crystal & space group & case & theory & remark & result \\
\hline
Mg$_2$Sn$_3$O$_8$ & No. 186 & - & DFT-r2SCAN & - & volume per atom 12.1 Å³ per atom \\
tetragonal W$_{2}$CuYBa$_{4}$O$_{12}$ & P4/mmm, No. 123 & - & r2SCAN with spin–orbit coupling & The undoped crystal's own electrons and holes change the coefficient by 10 μV/K or more up to 10²⁰ per cm³ at 300 K, up to 10²¹ at 600 K and up to 10²¹ at 900 K, and the second set's often at heavier doping and lower temperature too. Those values, of which some even have their sign reversed, hang on the gap, and on giving electrons and holes the same relaxation time. r2SCAN usually makes a gap too narrow. HSE06 gives these bands a gap of 1.37 eV & intrinsic Seebeck coefficient at 300 K with DOS scattering -259 μV K⁻¹; intrinsic Seebeck coefficient at 600 K with DOS scattering -178 μV K⁻¹; intrinsic Seebeck coefficient at 900 K with DOS scattering -143 μV K⁻¹ \\
Hf$_2$ZrN & No. 65 & - & DFT-r2SCAN & - & T$_c$ using a Morel–Anderson pseudopotential μ* of 0.10 0.00 K; T$_c$ using a Morel–Anderson pseudopotential μ* of 0.16 0.00 K \\
C$_4$H$_{16}$B$_2$N$_2$ & No. 2 & - & r2SCAN+rVV10 & without LO-TO splitting & highest phonon wavenumber at q = 0 (without LO–TO splitting) 3143 cm^-1 \\
RbLiLa$_2$Se$_4$ & No. 63 & at 300 K & r2SCAN+rVV10 & - & a-axis phonon thermal conductivity κ$_{ph}$ 2.5 W/(m K); lattice contribution to the b-axis thermal conductivity 1.4 W/(m K); lattice thermal conductivity along the c axis 1.5 W/(m K) \\
Gd2B4O9 & P-1 & - & DFT-r2SCAN & - & average on-site IFC (Gd) 212 N/m; average on-site IFC (B) 533 N/m; average on-site IFC (O) 365 N/m \\
La$_4$O$_4$Se$_2$S & No. 38 & - & DFT-r2SCAN & - & per-axis rms displacement of La atoms from equilibrium at 0 K 0.033 Å; per-axis rms displacement of O atoms from equilibrium at 0 K 0.058 Å; per-axis rms displacement of Se atoms from equilibrium at 0 K 0.046 Å; per-axis rms displacement of S atoms from equilibrium at 0 K 0.059 Å \\
LaYS$_2$F$_2$ & No. 99 & - & DFT-r2SCAN & signs depend on the cell's orientation & ionic contribution to the clamped EO tensor element r$_{33}$ 0.15 pm/V; ionic contribution to the clamped EO tensor element r$_{51}$ 0.37 pm/V; ionic contribution to the clamped EO tensor element r$_{13}$ 0.25 pm/V \\